Formula  Space group  System  Theory  Remark  Isotropic ²⁷Al HFCC [MHz]  ²⁷Al dipolar hyperfine coupling b (A∥ = a_iso + 2b) [MHz]
AlN  -  pair made of a Zn-on-Al substitution and a Zn-on-Al substitution, charge +1, spin 3/2, about Cs symmetry, nucleus: Al with 4 N at 1.87 to 1.91 Å, 1.91 Å from the atom with the most spin, mean of 2 alike, the higher in isotropic coupling's size of 2 such  PBEsol on HSE06 geometries  the isotropic part lacks core polarization  -5.55  0.27
α-Al2O3  R-3c  Tc on Al's site, charge +3, spin 1/2, about C1 symmetry, nucleus: Al with 6 O at 1.79 to 2.11 Å, 2.91 Å from the atom with the most spin  PBEsol on HSE06 geometries  the isotropic part lacks core polarization  22.8  1.90